First-principles data

[DFT-r2SCAN] Al3CoSn2Y3 [P-62m]: resistivity from phonons at 300 K (in the basal plane) = 31.61 μΩ cm, resistivity from phonons at 300 K (along c) = 33.23 μΩ cm, electron-phonon coupling constant λ = 0.233, electrons' mean free path at 300 K = 9.642 nm
[DFT-r2SCAN] Hf2TiCN2 [I4/mmm]: resistivity from phonons at 300 K (in the basal plane) = 11.32 μΩ cm, resistivity from phonons at 300 K (along c) = 36.69 μΩ cm, electron-phonon coupling constant λ = 0.457, electrons' mean free path at 300 K = 7.284 nm
[DFT-r2SCAN] AlGa2Pd2Y [P-3m1], in the YPd2ZnGa2 lattice: resistivity from phonons at 300 K (in the basal plane) = 27.32 μΩ cm, resistivity from phonons at 300 K (along c) = 45.66 μΩ cm, electron-phonon coupling constant λ = 0.813, electrons' mean free path at 300 K = 3.878 nm
[DFT-PBEsol] Ti2VAlC2 [P3m1], on the lattice of Ti2NbAlC2 (remark: doubtful): resistivity from phonons at 300 K (in the basal plane) = 31.18 μΩ cm, resistivity from phonons at 300 K (along c) = 154.0 μΩ cm, electron-phonon coupling constant λ = 0.259, electrons' mean free path at 300 K = 9.175 nm
[DFT-r2SCAN] ZrPd2P2 [P-3m1]: resistivity from phonons at 300 K (in the basal plane) = 25.53 μΩ cm, resistivity from phonons at 300 K (along c) = 21.53 μΩ cm, electron-phonon coupling constant λ = 0.639, electrons' mean free path at 300 K = 4.036 nm
[DFT-r2SCAN] Ca2CuN2 [I4/mmm]: resistivity from phonons at 300 K (in the basal plane) = 24.69 μΩ cm, resistivity from phonons at 300 K (along c) = 31.62 μΩ cm, electron-phonon coupling constant λ = 0.173, electrons' mean free path at 300 K = 7.899 nm
[DFT-r2SCAN] ScRh2Cu [P4/mmm]: resistivity from phonons at 300 K (in the basal plane) = 24.90 μΩ cm, resistivity from phonons at 300 K (along c) = 30.75 μΩ cm, electron-phonon coupling constant λ = 0.470, electrons' mean free path at 300 K = 3.150 nm
[DFT-PBEsol] AgHfPtZn [I-4m2], in the HfRhPtZn lattice: resistivity from phonons at 300 K (in the basal plane) = 29.02 μΩ cm, resistivity from phonons at 300 K (along c) = 44.68 μΩ cm, electron-phonon coupling constant λ = 0.437, electrons' mean free path at 300 K = 4.965 nm
[DFT-PBEsol] MgRhSc [I4mm] (remark: doubtful): resistivity from phonons at 300 K (in the basal plane) = 28.51 μΩ cm, resistivity from phonons at 300 K (along c) = 19.70 μΩ cm, electron-phonon coupling constant λ = 0.097, electrons' mean free path at 300 K = 19.13 nm
[DFT-r2SCAN] CaRu2Ga3 [P6/mmm]: resistivity from phonons at 300 K (in the basal plane) = 91.94 μΩ cm, resistivity from phonons at 300 K (along c) = 24.18 μΩ cm, electron-phonon coupling constant λ = 0.482, electrons' mean free path at 300 K = 4.497 nm
[DFT-PBEsol] AsGa3N2 [I-4m2] (remark: doubtful): resistivity from phonons at 300 K (in the basal plane) = 87.18 μΩ cm, resistivity from phonons at 300 K (along c) = 157.7 μΩ cm, electron-phonon coupling constant λ = 0.298, electrons' mean free path at 300 K = 9.964 nm
[DFT-r2SCAN] BaLaZn2Si2 [P-3m1]: resistivity from phonons at 300 K (in the basal plane) = 65.83 μΩ cm, resistivity from phonons at 300 K (along c) = 334.9 μΩ cm, electron-phonon coupling constant λ = 0.401, electrons' mean free path at 300 K = 3.196 nm
[DFT-r2SCAN] BaMgGa [P4/nmm]: resistivity from phonons at 300 K (in the basal plane) = 35.42 μΩ cm, resistivity from phonons at 300 K (along c) = 550.1 μΩ cm, electron-phonon coupling constant λ = 0.444, electrons' mean free path at 300 K = 4.570 nm
[DFT-r2SCAN] CaIn5Zn [P4/mmm]: resistivity from phonons at 300 K (in the basal plane) = 13.15 μΩ cm, resistivity from phonons at 300 K (along c) = 18.27 μΩ cm, electron-phonon coupling constant λ = 0.600, electrons' mean free path at 300 K = 8.962 nm
[DFT-r2SCAN] CuPd3Sc4 [P4/mmm]: resistivity from phonons at 300 K (in the basal plane) = 12.61 μΩ cm, resistivity from phonons at 300 K (along c) = 28.88 μΩ cm, electron-phonon coupling constant λ = 0.354, electrons' mean free path at 300 K = 7.234 nm
[DFT-r2SCAN] Ag3Pt [P4/mmm]: resistivity from phonons at 300 K (in the basal plane) = 3.281 μΩ cm, resistivity from phonons at 300 K (along c) = 3.942 μΩ cm, electron-phonon coupling constant λ = 0.184, electrons' mean free path at 300 K = 31.21 nm
[DFT-r2SCAN] LaCuP [I41md], on the lattice of LaRhP: resistivity from phonons at 300 K (in the basal plane) = 89.64 μΩ cm, resistivity from phonons at 300 K (along c) = 122.1 μΩ cm, electron-phonon coupling constant λ = 0.706, electrons' mean free path at 300 K = 2.496 nm
[DFT-r2SCAN] AsB3N2 [P3m1], at 8 GPa: resistivity from phonons at 300 K (in the basal plane) = 18.68 μΩ cm, resistivity from phonons at 300 K (along c) = 33.26 μΩ cm, electron-phonon coupling constant λ = 0.306, electrons' mean free path at 300 K = 14.89 nm
[DFT-r2SCAN] CaAl2SiSn [P3m1], on the lattice of SrAl2SiSn (remark: doubtful): resistivity from phonons at 300 K (in the basal plane) = 68.95 μΩ cm, resistivity from phonons at 300 K (along c) = 336.7 μΩ cm, electron-phonon coupling constant λ = 0.331, electrons' mean free path at 300 K = 6.818 nm
[DFT-PBEsol] AlMo2Ru [P4mm], in the Mo2RuCu lattice: resistivity from phonons at 300 K (in the basal plane) = 37.66 μΩ cm, resistivity from phonons at 300 K (along c) = 40.45 μΩ cm, electron-phonon coupling constant λ = 0.705, electrons' mean free path at 300 K = 3.166 nm
[DFT-r2SCAN] InO4Zn3 [I-42m]: resistivity from phonons at 300 K (in the basal plane) = 38.81 μΩ cm, resistivity from phonons at 300 K (along c) = 46.21 μΩ cm, electron-phonon coupling constant λ = 0.430, electrons' mean free path at 300 K = 7.278 nm
[DFT-r2SCAN] AsNTi2 [R3m]: resistivity from phonons at 300 K (in the basal plane) = 21.66 μΩ cm, resistivity from phonons at 300 K (along c) = 27.54 μΩ cm, electron-phonon coupling constant λ = 0.149, electrons' mean free path at 300 K = 18.43 nm
[DFT-r2SCAN] Ga4MgSr [P6/mmm]: resistivity from phonons at 300 K (in the basal plane) = 21.65 μΩ cm, resistivity from phonons at 300 K (along c) = 58.49 μΩ cm, electron-phonon coupling constant λ = 1.110, electrons' mean free path at 300 K = 4.134 nm
[DFT-PBEsol] SbSiV [P4/nmm], in the NbSiSb lattice (remark: doubtful): resistivity from phonons at 300 K (in the basal plane) = 34.87 μΩ cm, resistivity from phonons at 300 K (along c) = 46.90 μΩ cm, electron-phonon coupling constant λ = 0.090, electrons' mean free path at 300 K = 13.15 nm